DFT results

As measured, ZnS (P63mc) has a band gap of 3.91 eV (2H, 2 K, gap at Gamma). According to DFT (LDA), wurtzite ZnS has a computed min. direct gap of 1.849 eV.
Measurements on Ga0.75Al0.25As (alloy, F-43m) find a band gap of 1.81 eV (film, 300 K, direct, reflectivity). According to rev-vdW-DF2, ordered Ga₀.₇₅Al₀.₂₅As in P3m1, trigonal has a computed min. direct gap of 0.546 eV.
At the hybrid DFT (HSE06) level, zinc-blende TiC in F-43m shows a computed min. direct gap of 1.099 eV.
At the HSE06@PBE level, a two-dimensional crystal of BiSbSeTe₂ in R3m, rhombohedral (1 layer) shows a computed min. direct gap of 1.723 eV.